DFT results

Al4 Cu1 Mn3 [P4/mmm], Mn$_{Cu}^{0}$ center, 32 atoms/cell / PBEsol+DMFT / max. long-lived d moment (PM state): 2.603 Bohr magnetons / max. d-shell μ$_{inst}$: 2.983 Bohr magnetons
Al1 Co2 Ir2 Ti2 Zn1 [P$\bar{4}$m2], Al$_{Ti}^{0}$ center (site 1 of 2), 32 atoms/cell / PBEsol+DMFT / max. long-lived d moment (PM state): 0.436 Bohr magnetons / max. d-shell μ$_{inst}$: 1.566 Bohr magnetons